DFT results

lead cyanamide (Pnma, orthorhombic) / r2SCAN+rVV10 / phonon free energy at 50 K 90 meV/atom / phonon free energy at 100 K 86 meV/atom / phonon free energy at 200 K 71 meV/atom / phonon free energy at 298 K 47 meV/atom / phonon free energy at 600 K -57 meV/atom / phonon free energy at 1000 K -247 meV/atom
Heusler MnCo2Sb / r2SCAN meta-GGA / phonon free energy at 50 K 36 meV/atom / phonon free energy at 100 K 33 meV/atom / phonon free energy at 200 K 19 meV/atom / phonon free energy at 298 K -6 meV/atom / phonon free energy at 600 K -125 meV/atom / phonon free energy at 1000 K -343 meV/atom
VCoO4 (Cmcm, orthorhombic) / r2SCAN+U / phonon free energy at 50 K 84 meV/atom / phonon free energy at 100 K 83 meV/atom / phonon free energy at 200 K 78 meV/atom / phonon free energy at 298 K 67 meV/atom / phonon free energy at 600 K -1 meV/atom / phonon free energy at 1000 K -144 meV/atom
TiCu2 (Cmcm) / r2SCAN meta-GGA / phonon free energy at 50 K 34 meV/atom / phonon free energy at 100 K 31 meV/atom / phonon free energy at 200 K 15 meV/atom / phonon free energy at 298 K -12 meV/atom / phonon free energy at 600 K -136 meV/atom / phonon free energy at 1000 K -360 meV/atom
AgK2Sb (Cmcm, orthorhombic) / r2SCAN+rVV10 / phonon free energy at 50 K 16 meV/atom / phonon free energy at 100 K 8 meV/atom / phonon free energy at 200 K -24 meV/atom / phonon free energy at 298 K -67 meV/atom / phonon free energy at 600 K -245 meV/atom / phonon free energy at 1000 K -542 meV/atom
Co2GeO4 (R-3m) / r2SCAN+U / phonon free energy at 50 K 68 meV/atom / phonon free energy at 100 K 67 meV/atom / phonon free energy at 200 K 60 meV/atom / phonon free energy at 298 K 45 meV/atom / phonon free energy at 600 K -35 meV/atom / phonon free energy at 1000 K -198 meV/atom
VCrO3 (R3c, rhombohedral) / r2SCAN+U / phonon free energy at 50 K 75 meV/atom / phonon free energy at 100 K 74 meV/atom / phonon free energy at 200 K 69 meV/atom / phonon free energy at 298 K 58 meV/atom / phonon free energy at 600 K -12 meV/atom / phonon free energy at 1000 K -160 meV/atom
V2Sr3O6 (P-1, triclinic) / r2SCAN+U / phonon free energy at 50 K 56 meV/atom / phonon free energy at 100 K 54 meV/atom / phonon free energy at 200 K 44 meV/atom / phonon free energy at 298 K 25 meV/atom / phonon free energy at 600 K -71 meV/atom / phonon free energy at 1000 K -255 meV/atom